compound	symmetry	case	theory	energy relative to the unstrained structure [meV/atom]	mean in-plane stress σ_∥ (positive = tensile) [GPa]
Mg2Zn2S3Te	R3m	-0.75% biaxial strain in the (0001) plane	r2SCAN	0.932	-0.862